DFT results

crystal, symmetry, case, observed, functional, remark, ionization potential (IP) [eV]
ordered SnS1.5Se0.5, #26, "two-dimensional structure, 2 layers", -, revPBE+D3(BJ), doubtful, 6.48
AlBAsSb, #160, "(11-20) surface, 7.8 Å film", -, WC, -, 4.63
Bi6TeS5Se3, -, two-dimensional structure, -, r²SCAN+D3(BJ), doubtful, 6.29
rock-salt SrO, -, "(001) surface, 10.4 Å film", -, DFT (PBEsol), -, 3.64
GaN, -, "(001)-oriented film, about 8 Å thick", -, PW91, -, 4.60
wurtzite MgO, #186, "(10-10) surface, 14.3 Å film", MgO (Fm-3m): ionisation energy = 6.7 eV (MIES), DFT (PBE), -, 5.21
SbBr3, #12, "two-dimensional structure, 2 layers", -, SCAN, -, 6.88
AlGa2P3, Cmc21, "(100) surface, 17.5 Å film", -, PBE0@PBE, -, 6.21
Li2Sr2CTe, #31, "(100) surface, 4.1 Å film", -, DFT (PBEsol), -, 2.23
MgHf2O5, Cmcm, "(001) surface, 15.5 Å film", -, DFT (PBEsol), -, 5.44
WSiC2, #160, "(11-20) surface, 6.2 Å film", -, DFT (PBE), -, 4.67
BN, -, "(110)-oriented film, about 9 Å thick, with Al for the outermost B", -, DFT (r2SCAN), -, 2.92
SiO2, #33, "(100) surface, 5.1 Å film", SiO2 (amorphous): ionisation energy = 9.4 eV, DFT (PBEsol), -, 8.39
CdZnP2S6, #5, "two-dimensional structure, 2 layers", -, PBE+D3(BJ), -, 6.13
ordered Sn0.5Si0.5O2, #65, "(010) surface, 6.4 Å film", -, PBE+D3, -, 7.54
MoSeTe, #62, "two-dimensional structure, 2 layers", -, hybrid DFT (HSE06), -, 5.32